Relaxed structures from a DFT study of As on Ga's site at the As core of the perfect 60° dislocation in GaAs (F-43m)

They can include metastable forms and reference structures, such as a clean host or a free molecule. Learned potentials proposed many of the starting structures, and made any amorphous part.

The defect in the dipole's cell (As289Ga287, charge -2), relaxed in r2SCAN:
576
Lattice="18.9511 -19.7375 -0.8986 22.6495 19.7375 0.508 0 0 16.0337" pbc="T T T"
As 24.818 -0.428 -0.225
As 23.016 -3.707 0.016
Ga 18.331 -2.886 0.008
Ga 25.322 -2.866 0.013
Ga 23.181 -6.169 0.144
As 20.649 -16.859 0.203
Ga 23.025 -16.024 0.2
As 23.19 -13.558 0.231
Ga 25.552 -12.762 0.25
As 25.606 -10.273 0.229
Ga 20.927 -9.451 0.222
As 20.874 -6.991 0.167
As 27.957 -6.913 0.208
Ga 16.274 -6.201 0.236
As 16.103 -3.769 0.154
As 30.345 -3.431 0.182
Ga 16.124 -16.034 0.263
As 16.277 -13.58 0.323
Ga 18.58 -12.74 0.262
As 18.624 -10.285 0.266
Ga 27.95 -9.427 0.275
Ga 30.301 -5.979 0.285
As 11.293 -0.518 0.318
Ga 14.067 -9.481 0.384
As 14.014 -7.059 0.39
Ga 11.718 -2.963 0.395
As 11.784 -10.291 0.51
Ga 32.88 -2.735 0.499
Ga 9.499 -6.329 0.622
As 7.184 -7.025 0.725
As 9.527 -3.933 0.741
As 40.439 -0.435 0.657
As 33.524 -0.315 0.721
Ga 35.926 0.442 0.674
As 36.467 2.868 0.832
Ga 5.177 -2.854 0.872
Ga 1.205 0.443 1.041
Ga 32.132 3.963 1.01
Ga 34.441 7.039 0.96
As 5.719 -0.438 1.061
Ga 8.136 0.34 1.053
As 8.805 2.752 1.138
As 32.128 6.356 1.064
As 29.895 3.115 1.168
Ga 29.825 10.299 1.167
Ga 11.321 3.464 1.338
As 11.31 6.015 1.256
Ga 13.651 6.929 1.344
Ga 27.564 7.089 1.255
As 13.657 9.448 1.283
As 27.53 9.511 1.266
Ga 25.333 13.593 1.343
Ga 25.45 3.746 1.416
As 18.4 6.139 1.419
As 25.316 6.194 1.359
Ga 20.706 6.977 1.412
As 20.669 9.44 1.384
Ga 16.002 10.275 1.358
Ga 22.972 10.281 1.357
As 23.03 12.739 1.383
As 16.066 12.761 1.36
Ga 18.424 13.56 1.401
As 25.51 16.044 1.418
As 14.43 -0.648 1.467
As 16.255 2.792 1.5
As 23.213 2.863 1.513
Ga 18.548 3.668 1.509
As 18.628 16.023 1.459
Ga 20.998 16.867 1.468
Ga 16.615 0.314 1.714
Ga 23.619 0.421 1.74
As 21.365 -0.441 1.763
As 28.273 -0.352 1.779
As 19.521 -3.716 2.036
Ga 21.796 -2.882 1.994
Ga 30.283 0.885 2.029
As 26.606 -3.65 2.058
Ga 28.955 -2.759 2.122
Ga 19.537 -16.023 2.216
Ga 22.039 -12.733 2.237
As 22.092 -10.268 2.227
Ga 24.423 -9.45 2.224
As 17.425 -7.023 2.239
As 24.389 -6.975 2.163
Ga 19.7 -6.17 2.166
Ga 26.715 -6.127 2.187
Ga 14.983 -2.898 2.175
As 17.203 -16.882 2.252
As 19.71 -13.564 2.258
Ga 15.178 -12.732 2.342
As 29.117 -10.309 2.297
Ga 17.485 -9.465 2.279
As 31.478 -6.883 2.317
As 15.199 -10.297 2.372
Ga 12.872 -6.256 2.409
As 12.785 -3.846 2.394
Ga 10.638 -9.519 2.536
Ga 33.855 -6.116 2.459
As 34.023 -3.637 2.508
As 10.618 -7.119 2.596
Ga 36.454 -2.862 2.569
As 36.987 -0.432 2.668
Ga 39.358 0.42 2.668
Ga 6.08 -6.201 2.753
As 6.172 -3.771 2.849
Ga 8.475 -3.083 2.785
Ga 32.573 0.717 2.765
Ga 35.459 3.781 2.858
As 35.538 6.207 2.942
As 2.281 -0.412 3.038
As 33.168 3.078 2.981
As 9.089 -0.725 3.064
Ga 4.659 0.438 3.067
As 5.201 2.867 3.102
Ga 7.642 3.628 3.141
Ga 30.992 7.117 3.092
As 30.965 9.52 3.148
Ga 28.764 3.91 3.187
As 7.758 6.118 3.161
As 28.713 6.32 3.242
Ga 10.136 6.904 3.241
As 12.68 2.662 3.318
Ga 12.488 10.329 3.269
Ga 26.395 10.313 3.285
As 26.431 12.749 3.33
Ga 13.221 0.164 3.378
As 26.599 2.917 3.425
Ga 14.979 3.631 3.437
As 14.877 6.118 3.368
As 21.882 6.159 3.421
Ga 17.204 6.963 3.408
Ga 24.161 7.009 3.367
As 17.181 9.441 3.369
As 24.115 9.459 3.353
Ga 19.508 10.264 3.387
As 19.574 12.729 3.402
Ga 21.901 13.567 3.397
Ga 24.436 16.893 3.438
As 19.769 2.852 3.535
Ga 22.041 3.702 3.503
As 22.103 16.025 3.46
As 17.909 -0.455 3.746
Ga 20.162 0.405 3.73
Ga 27.047 0.498 3.734
As 24.82 -0.427 3.785
As 23.019 -3.707 4.025
Ga 18.349 -2.883 4.031
Ga 25.324 -2.865 4.021
As 20.644 -16.859 4.212
Ga 23.02 -16.023 4.21
As 23.187 -13.557 4.24
As 25.604 -10.272 4.238
Ga 20.928 -9.452 4.231
As 20.876 -6.992 4.176
As 27.957 -6.914 4.216
Ga 23.183 -6.169 4.153
As 16.129 -3.787 4.152
As 30.344 -3.432 4.19
Ga 16.124 -16.036 4.271
As 16.278 -13.582 4.33
Ga 25.55 -12.761 4.259
Ga 18.581 -12.743 4.272
As 18.625 -10.289 4.277
Ga 27.95 -9.429 4.282
Ga 16.279 -6.215 4.252
Ga 30.3 -5.979 4.293
Ga 14.067 -9.482 4.391
As 14.014 -7.06 4.395
Ga 11.658 -3.026 4.409
As 11.183 -0.644 4.372
As 11.784 -10.291 4.517
Ga 32.879 -2.734 4.508
Ga 9.477 -6.368 4.627
As 7.164 -7.048 4.733
As 9.479 -3.986 4.746
As 40.435 -0.434 4.663
As 33.524 -0.315 4.73
Ga 35.926 0.442 4.683
As 36.468 2.868 4.841
Ga 5.176 -2.854 4.878
Ga 8.156 0.337 5.043
Ga 1.199 0.444 5.045
Ga 32.132 3.963 5.018
Ga 34.441 7.039 4.968
As 5.728 -0.441 5.066
As 8.827 2.748 5.137
As 32.128 6.356 5.072
As 29.895 3.115 5.176
Ga 29.814 10.282 5.175
Ga 11.369 3.441 5.274
As 11.316 5.998 5.256
Ga 13.649 6.926 5.346
Ga 27.559 7.081 5.263
As 13.658 9.446 5.291
As 27.521 9.501 5.274
Ga 25.449 3.743 5.424
As 18.404 6.148 5.426
As 25.312 6.19 5.367
Ga 20.709 6.981 5.42
As 20.67 9.443 5.391
Ga 16.002 10.273 5.364
Ga 22.973 10.283 5.365
As 23.03 12.74 5.391
As 16.065 12.76 5.367
Ga 18.423 13.559 5.408
Ga 25.333 13.593 5.35
As 25.509 16.044 5.425
As 16.252 2.827 5.485
As 23.212 2.861 5.522
Ga 18.552 3.681 5.513
As 18.626 16.022 5.465
Ga 20.996 16.867 5.473
As 14.456 -0.558 5.56
Ga 16.68 0.378 5.697
As 21.368 -0.442 5.772
As 28.272 -0.353 5.789
Ga 23.621 0.42 5.75
Ga 21.805 -2.881 6.005
Ga 30.283 0.884 6.037
As 19.533 -3.72 6.051
As 26.605 -3.648 6.067
Ga 14.942 -2.934 6.11
Ga 28.956 -2.759 6.13
Ga 19.536 -16.023 6.227
Ga 22.037 -12.732 6.246
As 22.091 -10.267 6.238
Ga 24.421 -9.448 6.233
As 24.389 -6.974 6.173
Ga 19.704 -6.173 6.176
Ga 26.715 -6.125 6.194
As 17.203 -16.882 6.263
As 19.709 -13.564 6.27
Ga 15.179 -12.736 6.349
As 29.119 -10.314 6.3
Ga 17.487 -9.47 6.291
As 17.43 -7.028 6.252
As 31.478 -6.883 6.325
As 15.201 -10.303 6.377
Ga 12.874 -6.27 6.418
As 12.753 -3.859 6.401
Ga 10.639 -9.525 6.545
Ga 33.856 -6.117 6.467
As 34.025 -3.637 6.515
As 10.616 -7.127 6.602
Ga 36.456 -2.862 6.578
As 36.989 -0.432 6.677
Ga 39.361 0.42 6.679
Ga 6.073 -6.207 6.761
Ga 8.464 -3.096 6.789
Ga 32.572 0.717 6.774
As 6.161 -3.777 6.858
Ga 35.459 3.781 6.866
As 35.538 6.206 6.95
As 2.272 -0.414 7.04
As 33.168 3.078 6.989
As 9.057 -0.73 7.073
Ga 4.645 0.438 7.061
As 5.204 2.863 7.105
Ga 7.651 3.621 7.138
Ga 30.992 7.113 7.101
Ga 28.764 3.907 7.195
As 7.759 6.113 7.165
Ga 10.139 6.894 7.238
As 30.964 9.515 7.156
As 12.671 2.705 7.324
As 28.712 6.317 7.251
Ga 12.488 10.328 7.275
Ga 26.392 10.309 7.294
As 26.425 12.745 7.339
Ga 13.141 0.235 7.416
As 26.598 2.915 7.433
Ga 14.989 3.634 7.446
As 14.877 6.12 7.375
As 21.881 6.159 7.429
Ga 17.204 6.965 7.416
Ga 24.16 7.007 7.376
As 17.18 9.442 7.377
As 24.112 9.457 7.361
Ga 19.508 10.264 7.395
As 19.572 12.729 7.409
Ga 21.899 13.566 7.404
Ga 24.43 16.891 7.442
As 19.765 2.855 7.542
Ga 22.039 3.702 7.511
As 22.098 16.024 7.466
As 17.905 -0.447 7.75
Ga 20.163 0.409 7.736
Ga 27.045 0.496 7.745
As 24.817 -0.428 7.798
As 23.018 -3.706 8.038
Ga 18.343 -2.88 8.029
Ga 25.324 -2.865 8.032
As 16.11 -3.761 8.127
As 20.649 -16.86 8.22
Ga 23.025 -16.026 8.216
As 23.189 -13.559 8.247
As 25.606 -10.272 8.244
Ga 20.927 -9.451 8.242
As 20.875 -6.991 8.189
As 27.957 -6.91 8.22
Ga 23.182 -6.168 8.163
As 30.346 -3.431 8.198
Ga 16.123 -16.034 8.281
As 16.276 -13.58 8.341
Ga 25.551 -12.762 8.263
Ga 18.579 -12.741 8.284
As 18.624 -10.286 8.292
Ga 27.949 -9.423 8.28
Ga 16.273 -6.2 8.251
Ga 30.302 -5.978 8.299
Ga 14.071 -9.494 8.397
As 14.019 -7.075 8.397
Ga 11.644 -3.024 8.42
As 11.136 -0.648 8.392
As 11.784 -10.294 8.526
Ga 32.882 -2.734 8.515
Ga 9.474 -6.374 8.632
As 7.16 -7.053 8.741
As 40.44 -0.435 8.673
As 33.525 -0.315 8.738
Ga 35.927 0.442 8.691
As 9.469 -3.993 8.753
As 36.467 2.868 8.85
Ga 5.161 -2.86 8.884
Ga 8.099 0.329 9.035
Ga 32.132 3.962 9.027
Ga 34.441 7.037 8.977
As 5.689 -0.442 9.068
Ga 1.205 0.442 9.056
As 8.814 2.735 9.144
As 32.127 6.354 9.081
As 29.894 3.115 9.185
Ga 29.812 10.277 9.182
Ga 11.351 3.453 9.289
As 11.312 6.008 9.265
Ga 27.558 7.078 9.271
As 13.658 9.448 9.298
As 27.519 9.498 9.283
Ga 25.447 3.74 9.433
As 18.404 6.15 9.434
As 25.311 6.187 9.376
Ga 13.648 6.928 9.354
Ga 20.709 6.981 9.429
As 20.668 9.442 9.4
Ga 16.003 10.274 9.373
Ga 22.971 10.281 9.373
As 23.025 12.738 9.399
As 16.066 12.761 9.376
Ga 18.425 13.56 9.417
Ga 25.326 13.59 9.358
As 25.496 16.041 9.432
As 14.456 -0.553 9.521
As 16.251 2.834 9.497
As 23.209 2.86 9.53
Ga 18.553 3.684 9.522
As 18.629 16.022 9.475
Ga 20.999 16.866 9.484
Ga 16.677 0.388 9.7
As 21.353 -0.439 9.787
As 28.273 -0.353 9.797
Ga 23.611 0.419 9.762
Ga 21.795 -2.879 10.014
Ga 30.283 0.884 10.046
As 19.517 -3.712 10.059
As 26.608 -3.65 10.076
Ga 14.939 -2.929 10.105
Ga 28.957 -2.759 10.139
Ga 19.538 -16.025 10.234
As 22.094 -10.269 10.245
Ga 24.424 -9.45 10.24
As 24.391 -6.975 10.18
Ga 19.697 -6.167 10.186
Ga 26.717 -6.128 10.203
As 17.204 -16.882 10.27
As 19.711 -13.567 10.277
Ga 22.04 -12.734 10.254
As 29.115 -10.292 10.303
Ga 17.48 -9.455 10.301
As 17.417 -7.005 10.263
As 31.48 -6.879 10.333
Ga 15.179 -12.732 10.362
As 15.198 -10.296 10.393
Ga 12.879 -6.292 10.416
As 12.766 -3.885 10.383
Ga 33.857 -6.115 10.475
As 34.026 -3.636 10.524
Ga 10.637 -9.525 10.554
As 10.614 -7.127 10.61
Ga 36.457 -2.861 10.587
As 36.99 -0.432 10.685
Ga 39.362 0.42 10.687
Ga 6.06 -6.224 10.769
Ga 8.421 -3.13 10.79
Ga 32.573 0.717 10.782
As 6.126 -3.798 10.866
Ga 35.459 3.782 10.876
As 33.168 3.079 10.999
As 35.538 6.208 10.96
As 8.955 -0.761 11.059
As 2.278 -0.414 11.056
Ga 4.652 0.438 11.084
As 5.206 2.865 11.116
Ga 7.651 3.622 11.145
Ga 30.991 7.113 11.11
Ga 28.763 3.908 11.204
As 7.758 6.117 11.171
Ga 10.126 6.93 11.228
As 30.963 9.515 11.164
As 12.658 2.717 11.341
As 28.711 6.317 11.259
Ga 12.49 10.333 11.281
Ga 26.386 10.301 11.302
As 26.413 12.735 11.347
Ga 13.155 0.24 11.377
As 26.597 2.914 11.442
As 14.877 6.124 11.383
As 21.878 6.156 11.438
Ga 17.206 6.966 11.425
Ga 24.157 7.003 11.385
As 17.181 9.443 11.386
As 24.107 9.452 11.37
Ga 19.509 10.264 11.405
As 19.574 12.73 11.419
Ga 21.901 13.566 11.415
Ga 14.979 3.638 11.455
Ga 22.037 3.699 11.52
As 22.102 16.024 11.478
Ga 24.435 16.891 11.457
As 19.761 2.856 11.552
As 17.866 -0.44 11.774
As 24.818 -0.429 11.803
Ga 20.139 0.408 11.753
Ga 27.045 0.496 11.752
As 23.017 -3.707 12.042
Ga 18.332 -2.873 12.043
Ga 25.323 -2.867 12.039
As 20.649 -16.861 12.229
Ga 23.025 -16.025 12.225
Ga 20.929 -9.452 12.247
As 20.875 -6.992 12.193
As 27.959 -6.913 12.232
Ga 23.182 -6.169 12.17
As 16.086 -3.723 12.153
As 30.345 -3.431 12.207
As 11.101 -0.713 12.233
Ga 16.125 -16.035 12.288
As 16.278 -13.581 12.349
As 23.19 -13.559 12.256
Ga 25.553 -12.761 12.272
Ga 18.58 -12.741 12.288
As 18.625 -10.286 12.293
As 25.606 -10.272 12.254
Ga 27.95 -9.427 12.297
Ga 16.259 -6.175 12.267
Ga 30.302 -5.978 12.309
Ga 14.068 -9.48 12.413
As 14.01 -7.057 12.418
Ga 11.645 -3.068 12.386
As 11.784 -10.288 12.537
Ga 32.881 -2.733 12.524
Ga 9.47 -6.375 12.642
As 7.158 -7.054 12.749
As 40.439 -0.435 12.682
As 33.525 -0.315 12.747
Ga 35.927 0.442 12.7
As 9.46 -3.993 12.755
Ga 5.171 -2.853 12.903
As 36.468 2.868 12.858
Ga 32.132 3.964 13.036
Ga 34.441 7.041 12.987
As 5.719 -0.439 13.086
Ga 8.155 0.331 13.092
Ga 1.204 0.442 13.067
As 8.832 2.756 13.149
As 32.128 6.357 13.09
As 29.895 3.116 13.194
Ga 29.811 10.277 13.192
Ga 11.348 3.571 13.283
As 11.302 6.081 13.255
Ga 27.558 7.079 13.28
As 13.662 9.458 13.308
As 27.518 9.498 13.291
Ga 25.447 3.741 13.441
As 18.403 6.151 13.445
As 25.31 6.188 13.385
Ga 13.658 6.943 13.361
Ga 20.709 6.981 13.438
As 20.669 9.443 13.409
Ga 16.006 10.279 13.382
Ga 22.973 10.282 13.383
As 23.028 12.739 13.41
As 16.068 12.764 13.385
Ga 18.426 13.561 13.427
Ga 25.331 13.591 13.37
As 25.506 16.042 13.447
As 16.251 2.839 13.508
As 23.209 2.86 13.539
Ga 18.557 3.685 13.535
As 18.629 16.023 13.484
Ga 20.999 16.867 13.493
As 14.418 -0.539 13.562
As 21.356 -0.442 13.788
As 28.273 -0.353 13.805
Ga 16.668 0.4 13.761
Ga 23.613 0.419 13.765
Ga 21.795 -2.881 14.018
As 19.52 -3.718 14.061
As 26.607 -3.65 14.084
Ga 28.956 -2.759 14.147
Ga 30.283 0.885 14.054
Ga 19.538 -16.024 14.242
Ga 24.424 -9.45 14.25
As 24.39 -6.975 14.188
Ga 19.699 -6.171 14.189
Ga 26.716 -6.128 14.212
Ga 14.939 -2.93 14.183
As 17.204 -16.882 14.279
As 19.711 -13.565 14.284
Ga 22.04 -12.733 14.262
As 22.093 -10.268 14.253
As 29.117 -10.302 14.323
Ga 17.483 -9.46 14.301
As 17.42 -7.014 14.26
As 31.479 -6.88 14.343
Ga 15.179 -12.733 14.368
As 15.199 -10.298 14.4
Ga 12.869 -6.264 14.442
As 12.746 -3.846 14.398
Ga 33.857 -6.115 14.485
As 34.025 -3.636 14.533
As 12.384 0.541 14.461
Ga 10.639 -9.518 14.565
As 10.613 -7.117 14.622
Ga 36.456 -2.861 14.595
As 36.989 -0.432 14.694
Ga 39.362 0.42 14.696
Ga 6.081 -6.199 14.779
Ga 8.485 -3.08 14.813
Ga 32.573 0.717 14.79
As 6.178 -3.766 14.878
Ga 35.459 3.782 14.883
As 33.168 3.079 15.007
As 35.538 6.207 14.967
As 9.082 -0.713 15.121
As 2.28 -0.414 15.065
Ga 4.656 0.437 15.088
As 5.207 2.865 15.124
Ga 7.652 3.625 15.149
Ga 30.993 7.117 15.12
Ga 28.764 3.91 15.213
As 7.759 6.117 15.182
As 30.965 9.52 15.174
As 12.638 2.873 15.347
As 28.713 6.32 15.268
Ga 10.131 6.913 15.266
Ga 12.49 10.332 15.294
Ga 26.395 10.313 15.312
As 14.875 6.121 15.395
As 21.882 6.159 15.447
Ga 17.205 6.967 15.437
Ga 24.161 7.008 15.394
As 17.181 9.444 15.396
As 24.115 9.459 15.379
Ga 19.509 10.264 15.414
As 19.574 12.73 15.428
As 26.432 12.75 15.357
Ga 21.9 13.567 15.424
As 26.598 2.917 15.45
Ga 15.038 3.634 15.498
Ga 22.039 3.702 15.529
As 22.101 16.024 15.487
Ga 24.433 16.892 15.465
As 19.766 2.853 15.561
As 17.897 -0.448 15.789
Ga 20.155 0.406 15.756
Ga 27.045 0.498 15.759
